1. 4H-SiC (P63mc), vacancy of C, 4H polytype, charge -1, spin 1/2, on the quasi-cubic site of C, about Cs symmetry, nucleus: Si with 4 C at 1.88 to 1.90 Å, 3.11 Å from the atom with the most spin, mean of 2 alike: DD-PBE0 on HSE06 geometries (remark: the isotropic part lacks core polarization) isotropic part of the ²⁹Si hyperfine tensor -26.2 MHz, ²⁹Si anisotropic HFCC A_aniso (A∥ = A_iso + 2A_aniso) -2.41 MHz
2. Si-I, Zn_Si, charge -1, spin 1/2, about Cs symmetry, nucleus: Si with 4 Si at 2.36 to 2.37 Å, 3.81 Å from the atom with the most spin, mean of 2 alike: r²SCAN on HSE06 geometries (remark: the isotropic part lacks core polarization) isotropic part of the ²⁹Si hyperfine tensor -18.7 MHz, ²⁹Si anisotropic HFCC A_aniso (A∥ = A_iso + 2A_aniso) -4.70 MHz
3. low quartz (SiO2), Cu_Si, charge 0, spin 3/2, about C2 symmetry, nucleus: Si with 4 O at 1.61 to 1.63 Å, 3.11 Å from the atom with the most spin, mean of 2 alike, the higher in isotropic coupling's size of 2 such: DD-PBE0 on HSE06 geometries (remark: the isotropic part lacks core polarization) isotropic part of the ²⁹Si hyperfine tensor 4.32 MHz, ²⁹Si anisotropic HFCC A_aniso (A∥ = A_iso + 2A_aniso) -0.89 MHz
4. beta-Si3N4, nearest-neighbor H_i–Si_N pair, charge +1, spin 1/2, on the N site with 3 Si at a mean 1.74 Å, about Cs symmetry, nucleus: Si with 1 H at 1.47 Å and 3 Si at 2.19 to 2.36 Å, part of the defect and with the most spin: DD-PBE0 on HSE06 geometries (remark: this charge is never the stable one; the isotropic part lacks core polarization) isotropic part of the ²⁹Si hyperfine tensor -274 MHz, ²⁹Si anisotropic HFCC A_aniso (A∥ = A_iso + 2A_aniso) -58.1 MHz
5. Si2N2O (Cmc21), vacancy of Si, charge +1, spin 1/2, about C1 symmetry, nucleus: Si with 1 O at 1.64 Å and 3 N at 1.70 to 1.72 Å, 1.64 Å from the atom with the most spin: DD-PBE0 on HSE06 geometries (remark: the state is in doubt; the isotropic part lacks core polarization) isotropic part of the ²⁹Si hyperfine tensor 42.3 MHz, ²⁹Si anisotropic HFCC A_aniso (A∥ = A_iso + 2A_aniso) -1.10 MHz